crystal, symmetry, case, theory, surface energy γ relative to the bulk crystal and gas-phase H2 [J/m^2]
SiGe (100) surface, "Pmma, #51", "hydrogen-terminated film, 4.0 Å thick", PET-OMAD-S (machine-learned potential), 0.216
germanium (Ge), -, "(001) facet, hydrogen-terminated film, 5.7 Å thick", r2SCAN, 0.624